Simulation summary

According to r2SCAN+rVV10 with HSE06 band edges, GdNbO$_4$ (110) [C2/c] on BiVO$_4$ (11$\bar{1}$) [C2/c] (remark: 4f levels left out) has a valence offset (film less substrate) of -0.944 eV and a conduction offset (film less substrate) of 1.10 eV.
At the r2SCAN+rVV10 with HSE06 band edges level, CdSe (110) [F$\bar{4}$3m] on BaSnO$_3$ (100) [Pm$\bar{3}$m] shows a valence offset (film less substrate) of 2.00 eV and a conduction offset (film less substrate) of 0.807 eV.
At the r2SCAN+rVV10 with HSE06 band edges level, Ba$_2$ZrO$_4$ (001) [I4/mmm] on CuAlO$_2$ (01$\bar{1}$2) [R$\bar{3}$m] shows a valence offset (film less substrate) of -1.49 eV and a conduction offset (film less substrate) of -0.374 eV.
According to r2SCAN+rVV10 with HSE06 band edges, ZnS (10$\bar{1}$0) [P6$_3$mc] [4H polytype] on PbSe (111) [Fm$\bar{3}$m] has a valence offset (film less substrate) of -1.86 eV and a conduction offset (film less substrate) of 1.27 eV.
At the r2SCAN+rVV10 with HSE06 band edges level, SnS$_2$ (0001) [P$\bar{3}$m1] on SrSe (100) [Fm$\bar{3}$m] shows a valence offset (film less substrate) of -1.81 eV and a conduction offset (film less substrate) of -2.47 eV.
According to r2SCAN+rVV10 with HSE06 band edges, LaAsTe (100) [Pnma] on SnO (001) [P4/nmm] has a valence offset (film less substrate) of 0.313 eV and a conduction offset (film less substrate) of 0.525 eV.
According to r2SCAN+rVV10 with HSE06 band edges, ZnPdF$_6$ (01$\bar{1}$2) [R$\bar{3}$] on CdCN$_2$ (01$\bar{1}$2) [R$\bar{3}$m] has a valence offset (film less substrate) of -3.06 eV and a conduction offset (film less substrate) of -2.75 eV.
According to r2SCAN+rVV10 with HSE06 band edges, Pnnm CaBr2(010) on I-42d CuInSe2(101) has a valence offset (film less substrate) of -2.23 eV and a conduction offset (film less substrate) of 2.91 eV.
According to r2SCAN+rVV10 with HSE06 band edges, HfO$_2$ (100) [P4$_2$/nmc] on NiSi$_3$P$_4$ (102) [I$\bar{4}$2m] has a valence offset (film less substrate) of -4.81 eV and a conduction offset (film less substrate) of 0.582 eV.
At the r2SCAN+rVV10 with HSE06 band edges level, P63mc MgTe(10-10) on Fm-3m BaF2(111) shows a valence offset (film less substrate) of 4.11 eV and a conduction offset (film less substrate) of -1.61 eV.
According to r2SCAN+rVV10 with HSE06 band edges, SrSiO$_3$ (11$\bar{1}$) [C2/c] on Ca$_3$V$_2$O$_8$ (100) [C2/m] has a valence offset (film less substrate) of -0.701 eV and a conduction offset (film less substrate) of 0.754 eV.
At the r2SCAN+rVV10 with HSE06 band edges level, P4mm BaTiO3(110) on Pmc21 ScAlN2(010) [wurtzite (10-10)], fit 2 shows a valence offset (film less substrate) of -2.42 eV and a conduction offset (film less substrate) of -3.35 eV.
According to r2SCAN+rVV10 with HSE06 band edges, SrBi$_2$O$_4$ (100) [C2/m] on AlNbO$_4$ (110) [C2/m], coincidence cell 2 has a valence offset (film less substrate) of 0.680 eV and a conduction offset (film less substrate) of -0.902 eV.
At the r2SCAN+rVV10 with HSE06 band edges level, BaTiO$_3$ (100) [P4mm] on GeTe (110) [Fm$\bar{3}$m] shows a valence offset (film less substrate) of -3.37 eV and a conduction offset (film less substrate) of -0.367 eV.
According to r2SCAN+rVV10 with HSE06 band edges, RbTbS$_2$ (0001) [R$\bar{3}$m] on MoTe$_2$ (0001) [P6$_3$/mmc] (remark: 4f levels left out) has a valence offset (film less substrate) of 0.721 eV and a conduction offset (film less substrate) of 2.64 eV.
According to r2SCAN+rVV10 with HSE06 band edges, PtS (112) [P4$_2$/mmc] on Ta$_3$N$_5$ (001) [Cmcm] has a valence offset (film less substrate) of 0.618 eV and a conduction offset (film less substrate) of -0.0504 eV.
According to r2SCAN+rVV10 with HSE06 band edges, GeS$_2$ (001) [P2$_1$/c] on NaH (100) [Fm$\bar{3}$m] has a valence offset (film less substrate) of -1.96 eV and a conduction offset (film less substrate) of -3.40 eV.
At the r2SCAN+rVV10 with HSE06 band edges level, F-43m ScNiSb(110) on Fm-3m Li2Se(110) shows a valence offset (film less substrate) of 3.23 eV and a conduction offset (film less substrate) of -0.0825 eV.
At the r2SCAN+rVV10 with HSE06 band edges level, I4/mmm KrF2(112) on F-43m BeS(110) shows a valence offset (film less substrate) of -1.78 eV and a conduction offset (film less substrate) of -1.21 eV.
According to r2SCAN+rVV10 with HSE06 band edges, ZrO$_2$ (100) [P4$_2$/nmc] on Ba$_4$Sb$_2$O (001) [I4/mmm], coincidence cell 2 has a valence offset (film less substrate) of -4.21 eV and a conduction offset (film less substrate) of 0.524 eV.
According to r2SCAN+rVV10 with HSE06 band edges, P63mc MgTe(10-10) on P41212 TeO2(100) has a valence offset (film less substrate) of 1.54 eV and a conduction offset (film less substrate) of 0.524 eV.
According to r2SCAN+rVV10 with HSE06 band edges, Sr$_3$SiO (100) [Pnma] on AlGaAs$_2$ (100) [P$\bar{4}$m2] [zincblende (110)] has a valence offset (film less substrate) of 1.42 eV and a conduction offset (film less substrate) of 0.354 eV.
According to r2SCAN+rVV10 with HSE06 band edges, Ta$_2$O$_5$ (100) [C2/c] on HfO$_2$ (210) [Pca2$_1$] has a valence offset (film less substrate) of -0.300 eV and a conduction offset (film less substrate) of -1.65 eV.
According to r2SCAN+rVV10 with HSE06 band edges, CaCl$_2$ (010) [Pnnm] on Ca$_4$Bi$_2$O (001) [I4/mmm], coincidence cell 2 has a valence offset (film less substrate) of -4.98 eV and a conduction offset (film less substrate) of 1.15 eV.
At the r2SCAN+rVV10 with HSE06 band edges level, P42/nmc HfO2(100) on P42/mnm MgF2(100), fit 2 shows a valence offset (film less substrate) of 3.45 eV and a conduction offset (film less substrate) of 0.121 eV.
According to r2SCAN+rVV10 with HSE06 band edges, Ca$_3$Ti$_2$O$_7$ (100) [Cmc2$_1$] on Rb$_2$Se (110) [Fm$\bar{3}$m], coincidence cell 2 has a valence offset (film less substrate) of -1.02 eV and a conduction offset (film less substrate) of 0.377 eV.
According to r2SCAN+rVV10 with HSE06 band edges, AlP (110) [F$\bar{4}$3m] on BaSb$_2$O$_6$ (10$\bar{1}$1) [P$\bar{3}$1m] has a valence offset (film less substrate) of 3.38 eV and a conduction offset (film less substrate) of 0.783 eV.
According to r2SCAN+rVV10 with HSE06 band edges, CaSb$_2$O$_6$ (10$\bar{1}$1) [P$\bar{3}$1m] on SrMoO$_4$ (101) [I4$_1$/a] has a valence offset (film less substrate) of -0.664 eV and a conduction offset (film less substrate) of -1.04 eV.
According to r2SCAN+rVV10 with HSE06 band edges, P63mc InN(10-10) on Cmcm Ta3N5(110) has a valence offset (film less substrate) of -0.0683 eV and a conduction offset (film less substrate) of -1.62 eV.
At the r2SCAN+rVV10 with HSE06 band edges level, MgO (100) [Fm$\bar{3}$m] on Si (100) [Fd$\bar{3}$m] shows a valence offset (film less substrate) of -3.72 eV and a conduction offset (film less substrate) of 1.86 eV.
At the r2SCAN+rVV10 with HSE06 band edges level, Li$_3$TaO$_4$ (001) [C2/c] on KZnF$_3$ (100) [Pm$\bar{3}$m] shows a valence offset (film less substrate) of 0.817 eV and a conduction offset (film less substrate) of 0.596 eV.
At the r2SCAN+rVV10 with HSE06 band edges level, BaAgP (10$\bar{1}$0) [P6$_3$/mmc] on TiO$_2$ (100) [P4$_2$/mnm] shows a valence offset (film less substrate) of 3.12 eV and a conduction offset (film less substrate) of 0.478 eV.